First-principles data

According to DFT (PBEsol), AgPd2Zn [Fm-3m] (started as I4/mmm) has a mean atomic volume of 14.7 Å³/atom.
According to HSE06 hybrid DFT, Ba2Bi2O5 [Ima2] has a computed band gap of 2.25 eV.
At the EV93 level, BaCdH4F8 [F222] shows a conduction-band effective mass of 0.68 mₑ.
According to HSE06 hybrid DFT, TiVSTe3 [P3m1] has a computed band gap of 0.00 eV.
According to DFT (PBEsol), MgSc2GeO6 [R3] has a conduction-band effective mass of 0.79 mₑ.
At the HSE06 hybrid DFT level, Cd3Be2STe4 [Cm] (+4.5% shear strain between [010] and [100]) shows a mean NN distance of 2.475 Å, a minimum first-shell distance around Cd of 2.564 Å and a distance from Cd to its farthest first-shell neighbor of 2.864 Å.
At the LAK level, LiFeI4 [P2/m] (spins ferromagnetic) shows a largest local magnetic moment (spin contribution) of 3.818 μB.
At the DFT (PBEsol) level, IrGa2O6 [Pnnm] (+2% uniaxial strain along [100]) shows a mean atomic volume of 10.9 Å³/atom.
At the r2SCAN meta-GGA level, SrMoS4 [I41/amd] (+4.5% biaxial strain in the (001) plane) shows a computed band gap of 1.39 eV.
According to MS0, silver bismuth telluride [R-3m] (started as P-3m1) has a formation enthalpy of -0.14 eV per atom.
At the r2SCAN meta-GGA level, Ag7Bi3 [C2/m] (on the lattice of Ag7In3) shows a density of states N(E) averaged over approximately EF ± 0.2 eV of 0.301 states/eV per atom.
According to HSE06 hybrid DFT, HfTiGe2O8 [I-4] (+1.6% biaxial strain in the (001) plane) has a computed direct band gap of 4.170 eV and a median optical transition energy of 9.369 eV.
According to DFT-LDA, CsCl-type cesium bromide has a harmonic mean of the directional hole effective masses of 0.889 mₑ.
According to DFT (PBEsol), SrPb5Te6 [C2/m] (+3% biaxial strain in the (001) plane, other dimensions held) has a ΔE vs. the undeformed cell of 16.73 meV/atom and an average in-plane stress (σxx + σyy)/2 (tensile > 0) of 2.483 GPa.
According to r2SCAN+rVV10, WBO4 [I-4] has a density of states N(E) averaged over approximately EF ± 0.2 eV of 0.709 states/eV per atom.
According to WC, CoPt4Ni3 [I4/mmm] has a formation enthalpy of -0.08 eV per atom.